crystal & case & functional & remark & result \\
\hline
amorphous In-Ga oxide (In:Ga = 1:1) & Ga atom (bonded to 5 O at 1.85 to 2.09 Å), defect-free, quenched sample 6 & HSE06 on r2SCAN geometries & such values missed their lab check; a learned potential made the glass & quadrupole coupling C_Q of ⁷¹Ga -17.2 MHz \\
amorphous InGaO_x (In/Ga = 1/5) & Ga atom (bonded to 4 O; 2.82 Å from the defect) at an O vacancy holding two H (charge +2; as one H on metal and a hydroxyl; the missing O was bonded to 3 Ga; nearest metals Ga at 1.9 Å, Ga at 2.2 Å, Ga at 2.3 Å, In at 3.5 Å and Ga at 3.7 Å) & LAK on r2SCAN geometries & such values missed their lab check; a learned potential made the glass & quadrupole coupling C_Q of ⁷¹Ga 21.1 MHz \\
non-crystalline In–Ga–Zn oxide with [In]:[Ga]:[Zn] = 3:1:1 & Ga atom (bonded to 4 O at 1.82 to 1.93 Å), defect-free, quenched sample 7 & HSE06 on r2SCAN geometries & such values missed their lab check; a learned potential made the glass & quadrupole coupling C_Q of ⁷¹Ga -16.6 MHz \\
amorphous In-Ga-Zn oxide (In:Ga:Zn = 1:4:1) & Ga atom (bonded to 4 O at 1.82 to 1.87 Å), defect-free, quenched sample 6 & r²SCAN & such values missed their lab check; a learned potential made the glass & quadrupole coupling C_Q of ⁷¹Ga 16.2 MHz; field-gradient asymmetry η 0.88 \\
non-crystalline In–Ga–Zn oxide with [In]:[Ga]:[Zn] = 2:3:1 & Ga atom (bonded to 4 O; 2.45 Å from the defect) at interstitial H (charge -1; as a hydroxyl; nearest metals Ga at 2.4 Å, Ga at 2.5 Å, In at 2.6 Å, Ga at 2.8 Å and In at 3.2 Å) & LAK on r2SCAN geometries & such values missed their lab check; a learned potential made the glass; the structure isn't a minimum in HSE06; metals trap two of the electrons, and in HSE06 such forms are almost never as stable as charge +1 & quadrupole coupling C_Q of ⁷¹Ga 19.7 MHz \\
non-crystalline In–Ga–Zn oxide with [In]:[Ga]:[Zn] = 2:1:3 & Ga atom (bonded to 5 O; to 4 O without the defect; 3.79 Å from the defect) at interstitial H (charge +1; as a hydroxyl; nearest metals Zn at 2.4 Å, Zn at 2.5 Å, In at 2.5 Å, Ga at 2.7 Å and In at 2.7 Å) & HSE06 on r2SCAN geometries & such values missed their lab check; a learned potential made the glass; includes a lasting rearrangement of the glass & quadrupole coupling C_Q of ⁷¹Ga 15.0 MHz \\
amorphous In-Ga-Zn oxide (In:Ga:Zn = 3:2:1) & Ga atom (bonded to 4 O; to 5 O without the defect; 3.87 Å from the defect) at an O vacancy with one H 6.8 Å away (charge +1; as H on metal; the missing O was bonded to 2 In, 1 Ga and 1 Zn; the metals nearest to the vacant site are Zn at 1.9 Å, In at 1.9 Å, Ga at 2.3 Å, In at 2.5 Å and In at 3.4 Å) & r²SCAN & such values missed their lab check; a learned potential made the glass; includes a lasting rearrangement of the glass & quadrupole coupling C_Q of ⁷¹Ga 20.1 MHz; field-gradient asymmetry η 0.68 \\
amorphous-phase Ga$_2$O$_3$ & Ga atom (bonded to 4 O; 3.80 Å from the defect) (the higher in coupling of 2 such) at interstitial H (charge +1; as a hydroxyl; nearest metals Ga at 2.4 Å, Ga at 2.4 Å, Ga at 2.5 Å, Ga at 2.5 Å and Ga at 2.6 Å) & r²SCAN & such values missed their lab check; a learned potential made the glass & quadrupole coupling C_Q of ⁷¹Ga 16.9 MHz; field-gradient asymmetry η 0.40 \\